| Compound | Space group | System | Functional | Remark | Result |
|---|---|---|---|---|---|
| gaseous V(O)Et3⁻ | - | doublet, anion of: triethyloxovanadium | ωB97X-D3(BJ) | - | E_ZPE 5.269 eV |
| amorphous oxide of In and Zn in the atomic ratio 2:1 | - | O atom (bonded to 4 In; 3.55 Å from the defect) at two interstitial H from a split H2 (charge 0; as one H on metal and a hydroxyl; the metals nearest to either H are Zn at 1.6 Å, Zn at 2.4 Å, In at 2.5 Å, Zn at 2.6 Å and In at 2.7 Å) | LAK on r2SCAN geometries | such values missed their lab check; a learned potential made the glass | ¹⁷O NMR quadrupolar coupling parameter C_Q 3.20 MHz |
| magnesium monoxide | - | vacancy-mediated Sc diffusion on the Mg sublattice, path: the lowest for long-range travel, charge -1 | PBEsol | not checked against measurements | migration barrier 2.86 eV; pressure derivative of the migration barrier, dE_m/dP 4.4 Å^3; rate of change of the diffusion barrier with equibiaxial tensile strain in the (001) plane, lowest value over orientations -151 meV/%; rate of change of the diffusion barrier with equibiaxial tensile strain in the (001) plane, highest value over orientations -14 meV/%; lower limit over orientations of the slope of hopping barrier versus tensile strain, uniaxial loading along [110] -186 meV/%; max. dE_m/dε over orientations (uniaxial stress ∥ [110], tensile ε > 0) 44 meV/% |
| F_Se in free-standing puckered monolayer SnSe | - | - | HSE06 | not checked against measurements | E_form (neutral, F2(g) and Se(s) reservoirs) -1.24 eV |
| reaction Ir(C2H4)2(Cp)* → Ir(C2H4)(Cp)* + C2H4* on Ir(211) precovered with 7.7 NH per nm² | - | slab area 1.82 × 10⁻¹⁴ cm² per cell | rev-vdW-DF2 | the barrier may be too high, as the path starts above the reactants' lowest state; DFT didn't follow the whole path | Ir–C distance in the transition state, breaking bond 2.15 Å; magnitude of the imaginary frequency at the transition state in the rigid-slab approximation 149 cm-1; net atomic Bader charges summed over the adsorbate in the transition state -0.31 e; ΔE_ZPE‡ for the forward reaction -0.02 eV |
| Al1 Os1 | Pm-3m, cubic | freestanding 0.43 nm thick membrane with (111) surface orientation, made, atomic layers: 5, termination: Al on both faces | r2SCAN | magnetic here, unlike the bulk, perhaps spuriously | relaxed interlayer spacing d_1,2 (layers numbered from the top) 0.676 Å; relaxed interlayer spacing d_2,3 (layers numbered from the top) 0.923 Å; relaxed interlayer spacing d_3,4 (layers numbered from the top) 0.923 Å |
| BAs (space group F-43m) doped with Mg to 2.3×10²¹ cm⁻³ (6.25% substitution of B) | - | periodic neutral impurities, r2SCAN lattice of the undoped host | r2SCAN | not checked against measurements | mean stress-free linear lattice strain 1.496 %; linear lattice strain per unit dopant concentration 6.55 Å^3; theoretical bandgap shift caused solely by the dopants' lattice strain 0.047 eV |
| gaseous MnMe2 | - | name: dimethylmanganese | binary-encounter-Bethe (BEB) theory on G0W0 levels//ωB97X-D3(BJ) | not checked against measurements | peak electron-impact total ionization cross section (TICS) 10.6 Å²; peak position of the electron-impact ionization cross section 75 eV |
| the reaction MoO2Cl2* → MoO2Cl* + Cl* on Mo(321) precovered with 7.2 Cl per nm² | - | 1.11 nm² cell | rev-vdW-DF2 | the layer rearranges into a higher form than its reference, and a lower one may exist; the saddle is mainly another motion than the bond's breaking | Mo–Cl distance in the transition state, breaking bond 3.67 Å; magnitude of the imaginary frequency at the transition state in the rigid-slab approximation 13 cm-1; net atomic Bader charges summed over the adsorbate in the transition state -2.20 e; ΔE_ZPE‡ for the forward reaction -0.01 eV |
| polar orthorhombic (Pca21) ZrO2 with Ge on 6.25% of the cation sites and Ce on 6.25% of the cation sites | - | stress-free, one quasi-random Zr28Ge2Ce2O64 cell, single domain, axis 1 the long one and 3 along the polarization as counted from fluorite | r2SCAN+rVV10 | not checked against measurements | elastic stiffness constant C11 289 GPa; elastic stiffness constant C22 356 GPa; elastic stiffness constant C33 369 GPa; elastic stiffness constant C23 125 GPa; elastic stiffness constant C13 105 GPa; elastic stiffness constant C12 115 GPa |
| amorphous InGaZnO4 (cooled at 270 K/ps) | - | O atom (neighbours Ga at 1.85 Å (which has 4 O), Ga at 1.90 Å (4 O), Ga at 1.98 Å (5 O)), defect-free, quenched sample 6, 1 eV broadening, energy scale calibrated to ZnO's measured peak | LAK with a full core hole on r2SCAN geometries | such values missed their lab check; a learned potential made the glass | onset energy of the oxygen K-edge NEXAFS spectrum at the 0.25 Mb level 532.67 eV; O K-edge XAS centroid (528–548 eV) 538.66 eV; E_peak (O K-edge XAS, peak 1 of 4) 534.5 eV; O K-edge NEXAFS peak energy (2nd peak out of 4) 536.4 eV; energy of the 3rd of 4 peaks in the O K-edge XAS spectrum 539.3 eV; X-ray absorption peak energy Ep (O K edge, 4th of 4 peaks) 545.6 eV |
| non-crystalline In–Ga–Zn oxide with [In]:[Ga]:[Zn] = 3:2:1 | - | In atom (bonded to 5 O at 2.05 to 2.24 Å), no defects, quench #4 | LAK on r2SCAN geometries | such values missed their lab check, which had only other elements; a learned potential made the glass | quadrupole coupling constant C_Q of ¹¹⁵In 274 MHz |